GaAl<sub>2</sub>P<sub>2</sub>Sb (Cm, monoclinic) was studied in r2SCAN-L (remark: doubtful: it includes the strain energy of another functional's geometry), where its formation energy per atom equals -0.47 eV/atom.